{"formula": "AlN (aluminum nitride)", "sg": "F4̄3m", "case": "Cd_Al at the (111) intrinsic stacking fault, in the q = -1 charge state", "xc": "r2SCAN (VASP)", "remark": "not checked against measurements; uncertain by about 0.02 eV from the potential step across the fault", "dopant segregation energy at the site closest to the fault plane, taken from the side of the polar fault with the lower dopant energy, negative values meaning segregation is favored [eV]": 0.471, "minimum segregation energy over sites near the planar fault, for the side of the polar fault on which the defect has the lower energy, negative if bound to the fault [eV]": -0.035}
{"formula": "h-boron nitride", "case": "vacancy on the B sublattice (VB), at the measured lattice, charge -1, spin 1, about D3h symmetry, nucleus: N with 3 B at 1.44 to 1.47 Å, 2.45 Å from the atom with the most spin, mean of 6 alike", "xc": "r2SCAN on HSE06 geometries", "remark": "in a test radical the isotropic part was over 25% off the all-electron value", "¹⁴N Fermi contact hyperfine constant [MHz]": 5.63, "b(¹⁴N) in A∥ = a + 2b [MHz]": 0.96}
{"formula": "a-InGaZnO₄ cooled at a rate of 270 × 10¹² K/s", "case": "O atom (bonded to 1 In, 1 Ga and 1 Zn; 2.11 Å from the defect) at interstitial H (charge -1; as a hydroxyl; nearest metals Zn at 2.4 Å, Zn at 2.5 Å, Ga at 2.5 Å, Zn at 2.9 Å and Zn at 3.1 Å)", "xc": "r2SCAN", "remark": "not checked against measurements; a learned potential made the glass; metals trap two of the electrons, and in HSE06 such forms are almost never as stable as charge +1; without the cell's charged background, about 0.2 eV higher per unit of positive charge; with the core hole its sign may differ", "initial-state chemical shift of the O 1s binding energy from its mean in the defect-free film [eV]": -0.11, "ΔEB(O 1s, initial state) with respect to the same site in the defect-free cell [eV]": 0.29}
{"formula": "a-InGaZnO (In:Ga:Zn = 2:3:1)", "case": "In atom (with a share of the trapped electrons; neighbours O at 2.13, 2.19, 2.21 and 2.34 Å; nearest metal Ga at 2.72 Å; 2.93 Å from the defect) at interstitial H (charge -1; as a hydroxyl; nearest metals Zn at 2.4 Å, In at 2.5 Å, In at 2.5 Å, In at 2.6 Å and In at 2.9 Å)", "xc": "r2SCAN ΔSCF", "remark": "not checked against measurements; a learned potential made the glass; metals trap two of the electrons, and in HSE06 such forms are almost never as stable as charge +1; includes a lasting rearrangement of the glass; without the cell's charged background, about 0.2 eV higher per unit of positive charge", "In 3d core-level shift (CLS) from the mean In binding energy in the pristine film [eV]": -0.35}
{"formula": "vacant C site near the SiO₂/4H-SiC interface, SiO₂ on both polar faces", "case": "1.3 Å beneath the SiO₂-covered (0001) Si face of 4H-SiC, interface 1, site coordinated to 4 Si", "xc": "HSE06", "remark": "one site in one model; a metastable level; this method missed its lab check; includes rebonding", "vertical -1-to--2 level measured from the valence band maximum of 4H-SiC [eV]": 3.43, "lattice relaxation energy following the vertical -1 → -2 transition [eV]": 0.72, "vertical -2-to--1 level measured from the valence band maximum of 4H-SiC [eV]": 1.99, "lattice relaxation energy following the vertical -2 → -1 transition [eV]": 0.72, "ΔQ (-1/-2) [amu^½ Å]": 2.9}
{"formula": "unsupported 9-cation-layer slab model of the (101̄0) surface of α-Al₂O₃ (corundum, R3̄c)", "case": "hkl relative to a 4.8 Å × 4.8 Å × 13.0 Å cell, unpassivated", "xc": "r2SCAN+rVV10", "remark": "not checked against measurements", "avg. bond length (cation layer no. 1 from the surface, top/bottom avg.) [angstrom]": 1.806, "avg. bond length (cation layer no. 2 from the surface, top/bottom avg.) [angstrom]": 1.876, "avg. bond length (cation layer no. 3 from the surface, top/bottom avg.) [angstrom]": 1.889, "avg. bond length (cation layer no. 4 from the surface, top/bottom avg.) [angstrom]": 1.897, "avg. bond length (cation layer no. 5 from the surface, top/bottom avg.) [angstrom]": 1.904}
{"formula": "elementary step CH₃C(CH₂)C(CH₃)CHO* + * → CH₃C(CH)C(CH₃)CHO* + H* on Ru(101̄5)", "xc": "optB88-vdW//rev-vdW-DF2", "remark": "not checked against measurements", "reaction energy E_rxn, non-interacting separate adsorbates [eV]": 0.39}
{"formula": "Mo", "sg": "Im-3m", "case": "P on Mo's site at the 1/2⟨111⟩ edge dislocation, Burgers vector 1/2⟨111⟩, line along ⟨112⟩, glide plane (110), one defect per 7.7 Å of line", "xc": "PBEsol", "distance between P and its closest neighboring atom in the bulk [angstrom]": 2.69, "q_Löwdin(P), bulk [e]": -0.17}